Calculated properties

Formula & Symmetry & System & Method & Calculated energy band gap [eV] & observed \\
\hline
h-boron nitride & P6$_{3}$/mmc, #194 & -2.4% isotropic strain within the (0001) plane & LDA & 3.65 & unstrained BN (hexagonal, P63/mmc): band gap = 5.9 eV (direct) \\